Calculated properties

hybrid DFT (HSE06) predicts that Mg substituting for Si in beta-silicon carbide (3C polytype, charge 0, spin 1, about C3v symmetry, nucleus: Si with 4 C at 1.89 Å, 3.43 Å from the atom with the most spin, mean of 3 alike) (remark: the isotropic part lacks core polarization) has a smallest-magnitude principal value of the ²⁹Si hyperfine tensor of 1.62 MHz, a ²⁹Si hyperfine parameter A_2 (principal values ordered by magnitude) of 1.99 MHz and a ²⁹Si HF tensor principal value A_ii (largest in magnitude) of 2.11 MHz.